Computed values

When the (11-20) surface of B2AsSb in P3m1, #156 (5.3 Å thick layer) is calculated with HSEsol (remark: doubtful: the step to a band edge, which was taken from another method's bands, may not hold here), the theoretical lowest direct band-gap energy E_dir is 0.959 eV.
We ran PW91 on a (001)-oriented slab of TaC (roughly 13 Å in thickness, outermost Ta sites occupied by Mo) and found that its average DOS within approximately ±0.2 eV of the Fermi level is 0.431 states/eV per atom.
We ran LDA on neutral V_Sb in InAlSbBi in R3m, #160 (28-atom supercell, referenced to the pure elements) (remark: doubtful: it includes the strain energy of another functional's geometry) and found that its formation enthalpy is 2.89 eV.
When the (10-10) surface of CsC8 in P6/mmm, #191 (4.3 Å thick layer) is calculated with LDA (remark: doubtful: it includes the strain energy of another functional's geometry), the specific surface energy is 2.30 J/m^2.
We ran PBE on rock-salt CaSe in Fm-3m and found that its cell length a is 5.957 Å, its mass per unit volume is 3.740 g/cc, its average nearest-neighbour interatomic distance is 2.979 Å and its minimum distance between any two atoms is 2.979 Å. When CaSe (Fm-3m) is measured, a = 5.91 Å (rocksalt) and the density is 3.82 g/cm³.
We ran LDA on the (010) surface of ordered SnS0.5Te0.5 in Cm, #8 (6.4 Å thick layer) (remark: doubtful: it includes the strain energy of another functional's geometry) and found that its specific surface energy is 0.58 J/m^2.
We ran PBEsol on Si3GeSn2 in I-4m2, #119 (remark: without LO-TO splitting) and found that its highest-frequency Γ mode without LO–TO splitting is 367 cm⁻¹.
We ran PBEsol on neutral V_Al (site 2 of 3) in GaAl5As6 in Pmm2, #25 (24-atom supercell, referenced to the pure elements) and found that its formation enthalpy is 3.83 eV.
We ran PBEsol on O_N (next to 6 Zr) in ordered Hf0.25Zr0.75N in Pm-3m, #221 (1 out of 16) and found that its cell length a is 4.540 Å, its average bond length at the dopant site (6 nearest neighbors) is 2.352 Å and its relative change in mean atomic volume is 0.114 %.
We ran LDA on the (0001) surface of hcp Au in P63/mmc (12.2 Å film) (remark: doubtful: it includes the strain energy of another functional's geometry) and found that its specific surface energy is 1.11 J/m^2. In the lab, Au (Fm-3m) shows a mean surface energy of 1.41 J/m² (near melting point).
We ran PET-OMat-S+D3(BJ) (machine-learned potential) on WSTe in P63mc, #186 and found that its volume per atom is 20.6 A^3/atom.
We ran PBE on La2MnCoSn2 in P-4m2, #115 and found that its average DOS within approximately ±0.4 eV of the Fermi level is 1.076 states/eV per atom, its spin polarization P close to the Fermi level is -24.66 % and its maximum local spin moment is 3.482 Bohr magnetons.
When Si_Sb in a sheet of BiSbTe3 (+0.8% in-plane biaxial strain, 14.3% Si doping) is calculated with HSE06, the theoretical HOMO-LUMO gap is 0.445 eV and the maximum local spin moment is 0.161 Bohr magnetons.
We ran HSE06 on neutral Cu_i in wurtzite MgSe (supercell size: 36 atoms) and found that its theoretical maximum bandgap in the neighbourhood of the Fermi energy is 2.581 eV, its theoretical HOMO-LUMO gap is 0.334 eV and its maximum local spin moment is 0.132 Bohr magnetons. As measured, undoped MgSe (zincblende, F-43m) has a band gap of 4.0 eV.
When the (010) surface of WSiGe in Cmmm, #65 (15.9 Å thick layer) is calculated with RPBE (remark: doubtful: it includes the strain energy of another functional's geometry), the specific surface energy is 1.52 J/m^2.
We ran LDA on Zr4TiN5 in R-3m (remark: doubtful: it includes the strain energy of another functional's geometry) and found that its formation energy from the elements is -2.15 eV/atom.